Simulation summary

We ran binary-encounter-Bethe (BEB) theory on G0W0 levels//ωB97X-D3(BJ) on gaseous AlMe(NiPr2) (name: (diisopropylamido)(methyl)aluminium) (remark: not checked against measurements) and found that its position of the maximum in the electron ionisation cross-section is 69 eV.
We ran binary-encounter-Bethe (BEB) theory on G0W0 levels//ωB97X-D3(BJ) on gaseous Sb(CF3)Cl2 (name: dichloro(trifluoromethyl)antimony) (remark: not checked against measurements) and found that its position of the maximum in the electron ionisation cross-section is 81 eV.
We ran binary-encounter-Bethe (BEB) theory on G0W0 levels//ωB97X-D3(BJ) on gaseous CdH (name: cadmium monohydride) (remark: not checked against measurements) and found that its position of the maximum in the electron ionisation cross-section is 67 eV.
We ran binary-encounter-Bethe (BEB) theory on G0W0 levels//ωB97X-D3(BJ) on gaseous SnMe(OMe) (name: methoxo(methyl)tin) (remark: not checked against measurements) and found that its position of the maximum in the electron ionisation cross-section is 68 eV.
When gaseous CH2NH2 (name: aminomethyl radical) is calculated with binary-encounter-Bethe (BEB) theory on G0W0 levels//ωB97X-D3(BJ) (remark: not checked against measurements), the position of the maximum in the electron ionisation cross-section is 74 eV.
We ran binary-encounter-Bethe (BEB) theory on Hartree-Fock orbitals with an ωB97M-V threshold on gaseous AsCl2(hmds) (name: (bis(trimethylsilyl)amino)dichloroarsine) (remark: not checked against measurements) and found that its position of the maximum in the electron ionisation cross-section is 72 eV.
We ran binary-encounter-Bethe (BEB) theory on G0W0 levels//ωB97X-D3(BJ) on gaseous ZnCp (name: (cyclopentadienyl)zinc) (remark: not checked against measurements) and found that its position of the maximum in the electron ionisation cross-section is 74 eV.
We ran binary-encounter-Bethe (BEB) theory on G0W0 levels//ωB97X-D3(BJ) on gaseous Si(O)Me (name: methyloxosilicon) (remark: not checked against measurements) and found that its position of the maximum in the electron ionisation cross-section is 74 eV.
When gaseous AlOF (name: fluorooxoaluminium) is calculated with binary-encounter-Bethe (BEB) theory on G0W0 levels//ωB97X-D3(BJ) (remark: not checked against measurements), the position of the maximum in the electron ionisation cross-section is 85 eV.
When gaseous Zn(NMe2) (name: (dimethylamido)zinc) is calculated with binary-encounter-Bethe (BEB) theory on G0W0 levels//ωB97X-D3(BJ) (remark: not checked against measurements), the position of the maximum in the electron ionisation cross-section is 78 eV.
We ran binary-encounter-Bethe (BEB) theory on G0W0 levels//ωB97X-D3(BJ) on gaseous AsHI (name: hydridoiodoarsenic) (remark: not checked against measurements) and found that its position of the maximum in the electron ionisation cross-section is 52 eV.
When gaseous BH(OMe) (name: hydrido(methoxo)boron) is calculated with binary-encounter-Bethe (BEB) theory on G0W0 levels//ωB97X-D3(BJ) (remark: not checked against measurements), the position of the maximum in the electron ionisation cross-section is 77 eV.
When gaseous MgH(iPr) (name: hydrido(isopropyl)magnesium) is calculated with binary-encounter-Bethe (BEB) theory on G0W0 levels//ωB97X-D3(BJ) (remark: not checked against measurements), the position of the maximum in the electron ionisation cross-section is 63 eV.
We ran binary-encounter-Bethe (BEB) theory on G0W0 levels//ωB97X-D3(BJ) on gaseous Ge(dmae)2 (name: bis(2-dimethylaminoethoxo)germanium) (remark: not checked against measurements) and found that its position of the maximum in the electron ionisation cross-section is 74 eV.
When gaseous AlHEt2 (name: diethylhydridoaluminium) is calculated with binary-encounter-Bethe (BEB) theory on G0W0 levels//ωB97X-D3(BJ) (remark: not checked against measurements), the position of the maximum in the electron ionisation cross-section is 67 eV.
We ran binary-encounter-Bethe (BEB) theory on G0W0 levels//ωB97X-D3(BJ) on gaseous Mg(allyl) (name: (allyl)magnesium) (remark: not checked against measurements) and found that its position of the maximum in the electron ionisation cross-section is 59 eV.